At the r2SCAN+U level, Mg2MnWO6 in P-1 shows a shear modulus of 62 GPa and a Young's modulus of 162 GPa. At the r2SCAN meta-GGA level, Pt9Cu3B5 in P-62m shows a shear modulus of 43 GPa and a Young's modulus of 123 GPa. According to r2SCAN meta-GGA, D03 triiron aluminide (100) has a surface energy of 2.2 J/m2. According to HSE06 hybrid DFT, SrCu2O2 in I41/amd has a calculated band gap of 3.2 eV. In the lab, it shows a band gap of 3.2 eV (p-type). According to RPBE, CuAu-I-type MnIr (101) (slab: large) has an adsorption energy of H by RPBE of -0.52 eV, an adsorption energy of S by RPBE of -1.95 eV and an adsorption energy of H less that of S by RPBE of 1.43 eV. At the r2SCAN meta-GGA level, the (116) surface of HfIr2 in I41/amd shows a work function of 4.8 eV. At the r2SCAN+DMFT at 600 K with a fixed double counting, paramagnetic level, VFe14Al in Cmmm (double counting: fixed, kelvin: 600) shows a paramagnet's gap by DMFT of 0.0 eV and a paramagnet's largest lasting local moment along one axis by DMFT of 2.05 μB. According to GGA-PBEsol, Be8Si8BSb15 in C2 has a shear modulus of 33 GPa and a Young's modulus of 85 GPa. According to r2SCAN meta-GGA, Zr3GaC4 in Pm-3m has a shear modulus of 130 GPa and a Young's modulus of 323 GPa. At the r2SCAN meta-GGA level, TiAs in Fm-3m shows a volume of 17 Å³/atom. According to r2SCAN meta-GGA, CaNiGe in Pnma has a shear modulus of 39 GPa and a Young's modulus of 100 GPa. At the a search for surface states (r2SCAN+rVV10) level, HgAu2SnSeS3 in Cm (remark: a narrow gap among heavy atoms, without spin-orbit coupling) shows a calculated reach of empty surface states into the gap of 0.00 eV, a calculated reach of filled surface states into the gap of 0.00 eV and a calculated part of the gap that surface states fill of 0.00 eV. At the r2SCAN meta-GGA level, NaGaSiO4 in Pna21 shows a shear modulus of 30 GPa and a Young's modulus of 74 GPa. According to r2SCAN meta-GGA, HfFeAl in Cmcm has a density of 9.21 g/cm³, an energy above competing phases of 17 meV/atom, a cohesive energy of 5.26 eV/atom and a states at Fermi level of 0.55 per eV per atom. At the r2SCAN+U+rVV10 level, Ni4ScSb3O12 (10-1) in P1 shows a surface energy of 1.3 J/m2. At the a hydrogen-like model (on r2SCAN's band mass) level, a Co interstitial in Ruddlesden–Popper Sr4Ti3O10 (remark: a hydrogen-like estimate) shows a defect's donor level, below the conduction-band bottom of 0.00 eV.